First-principles data

[r²SCAN] cubic MnZrF6: calculated least direct gap = 3.79 eV
[HSE06] RuP3 (space group C2/c): calculated least direct gap = 1.78 eV, density = 5.36 g/cm³, energy above competing phases = 69 meV/atom